| formula | space group | case | theory | remark | result | measured |
|---|---|---|---|---|---|---|
| Ru_5 on ML 1T-SnS2 | - | - | r2SCAN+rVV10 | this method missed its lab check; reactions weren't searched for, so a lower one may exist | ΔE (surface-bond-breaking vs lowest-energy intact configuration) -3.78 eV | - |
| methylated amorphous SiO2 as a model for SiOCH, with 2.8 Si–CH3 nm⁻² and 1.4 OH nm⁻² | - | reaction OctPO3H2 → C8H18O3P* + H* (by O-H scission, opening one of the surface's Si-O bonds; OctPO3H2 = octylphosphonic acid), 2.90 nm² supercell | optB88-vdW//r2SCAN+rVV10 | r2SCAN+rVV10 missed its lab check on barriers; one patch of a glass that a learned potential made; the slab may have a lower form | activation barrier from the adsorbed state 1.44 eV; energy of the transition state with respect to the separated reactants -0.30 eV | - |
| gas-phase dissociative ionization e⁻ + InH2(NMe3) → InH(NMe3) + H⁺ + 2 e⁻ | - | - | CCSD(T)//ωB97X-D3(BJ) | not checked against measurements | thermochemical threshold at 0 K 15.25 eV | - |
| cubic vanadium (V) | #229 | one carbon atom captured by a single vacancy | RPBE on rescaled r2SCAN geometries | not checked against measurements; run without spin, though r2SCAN would give the crystal moments | common logarithm of the vacancy content per matrix atom that puts half of the C in C–vacancy complexes at 100 °C -5.4; common logarithm of the vacancy content per matrix atom that puts half of the C in C–vacancy complexes at 400 °C -3.4; common logarithm of the vacancy content per matrix atom that puts half of the C in C–vacancy complexes at 800 °C -2.5 | - |
| F at the Σ13 (510)[001] symmetric tilt grain boundary in bcc Mo | - | one solute atom per 0.76 nm² | r²SCAN | only its sign was checked against measurements | Rice-Wang change in cleavage work per impurity atom (negative when embrittling), impurity at its minimum-energy site on either cleaved surface -2.81 eV; change in ideal work of separation per area, solute in its most stable free-surface site on either side -0.59 J m-2 | - |
| HCN adsorbed on θ-CuAl2(001) with Al termination | - | - | detailed balance with unit sticking on rev-vdW-DF2 | this method missed its lab check on binding energies; the surface itself rearranges | log10(kd/s⁻¹) for desorption at 200 °C -0.6; log10(kd/s⁻¹) for desorption at 300 °C 2.5; log10(kd/s⁻¹) for desorption at 400 °C 4.6 | - |
| monoclinic hafnia | - | Ta substituting for Hf (Ta_Hf), charge state +1, free-carrier scattering neglected, defect concentration 1 × 10²⁰ cm⁻³, directionally averaged | PBEsol (partly with r2SCAN force constants) + T-matrix and Boltzmann transport | the same calculation in r2SCAN missed its lab check on dopants that give free carriers; the defect's scattering is probably a little low; the change in the bonds probably reaches beyond the atoms calculated; the host's anharmonic force constants fit less well than usual | lattice thermal conductivity (T = 300 K, boundary mean free path Λb = 20 nm) 5.27 W/(m K); lattice thermal conductivity (T = 300 K, boundary mean free path Λb = 100 nm) 8.31 W/(m K); lattice thermal conductivity (T = 300 K, boundary mean free path Λb = 1000 nm) 11.5 W/(m K) | - |
| clean Ru(0001) | - | C atom (in CO; bonded to O, and to Ru of the surface; one of 2 alike) of the adsorbed product of the step W(CO)5* → W(CO)4* + CO* (earlier: W(CO)6 dissociates at its bond to CO), coverage 0.99 × 10¹⁴ cm⁻² | PBEsol ΔSCF on r2SCAN+rVV10 geometries | its lab check passed, but had no case like this; the product may have lower forms | C 1s XPS peak position on a Fermi-referenced binding-energy scale calibrated with one measured line 285.62 eV | - |
| monoclinic ZrO2(-111), hydroxylated (4.5 bridging OH per nm²) | - | H2 adsorbed on a full inhibitor layer of acetic acid (bound by AcOH + OH* → C2H3O2* + H2O; 4.5 per nm²), surface cell area 1.33 nm², p = 10 Pa | transition-state theory on HSE06-D3(BJ)//r2SCAN+rVV10 | r2SCAN+rVV10 missed its lab check on layers' densities and losses | log10 θeq of the intact molecule at 250 °C, neglecting reactions -7.5 | - |
| cubic tungsten (W) | #229 | (110) surface, reconstruction not included | RPBE on rescaled PBEsol geometries | not checked against measurements | specific surface energy 3.10 J m-2 | W (Im-3m): mean surface energy = 3 J/m² |
| gaseous MoOCl(OH)⁻ | - | doublet, anion of: chloro(hydroxo)oxomolybdenum | ωB97X-D3(BJ) | - | Cl Hirshfeld spin population 0.06; OH ligand Hirshfeld spin population 0.04 | - |
| orthorhombic titanium monosilicide (TiSi) | #62 | neutral Si monovacancy (V_Si), Δμ_Si = 0 relative to the pure element | RPBE on rescaled r2SCAN geometries | not checked against measurements | E_form 2.55 eV | - |
| amorphous InZnO_x (In/Zn = 1/5) | - | Zn atom (bonded to 4 O; 3.43 Å from the defect) (the higher in coupling of 2 such) at an O vacancy holding two H (charge 0; as two H on metals; the missing O was bonded to 3 In; nearest metals In at 2.0 Å, In at 2.3 Å, In at 2.8 Å, Zn at 3.5 Å and Zn at 3.6 Å) | LAK on r2SCAN geometries | such values missed their lab check; a learned potential made the glass | ⁶⁷Zn C_Q 34.1 MHz | - |
| Si0.5Ge0.5(100)-(2×1) with one Cl per dimer atom | - | etch step (*Si)SiCl3 → *SiCl + SiCl2(g) (SiCl2 leaving; once the site has reacted with 2 HCl), 1.22 nm² surface cell | RPBE//r2SCAN+rVV10 | r2SCAN+rVV10 missed its lab check on desorption; includes the strain of a crowded layer; one random arrangement of the alloy | ΔE_rxn including desorption of the products -0.07 eV; desorption energy (E_des) of the gas-phase product -0.43 eV | - |
| pair of neutral Na atoms in vacuum | - | lowest electronic state found, relative to the separated-atom limit | scalar-relativistic Hartree-Fock | not checked against measurements | interatomic potential at 0.1 Å 9160.6 eV; interatomic potential at 0.125 Å 6436.8 eV; interatomic potential at 0.15 Å 4763.3 eV; interatomic potential at 0.2 Å 2879.8 eV; interatomic potential at 0.25 Å 1861.7 eV; interatomic potential at 0.3 Å 1239.4 eV | - |
| Si(001)-(2×1):H surface, apart from the reacting sites | - | reaction SnH4(g) → SnH3* + H* (dissociative adsorption) at the two atoms of one dimer (bare Si and bare Si), 2.36 nm² surface cell | r2SCAN+rVV10 | - | interatomic distance of the newly created Sn-Si bond in the reaction product 2.58 Å; interatomic distance of the newly created H-Si bond in the reaction product 1.49 Å | - |